First-principles data

DD-PBE0 on HSE06 geometries predicts that the N_O-Ca_Ga associate in monoclinic Ga2O3 (charge +3, spin 1/2, on the O site with 3 Ga at a mean 1.91 Å and the Ga site with 6 O at a mean 2.00 Å, about C1 symmetry) has a total spin population on the Ca atoms of 0.00 electrons, a total spin population on the Ga atoms of 0.03 electrons, a total spin population on the N atoms of 0.65 electrons and a total spin population on the O atoms of 0.32 electrons.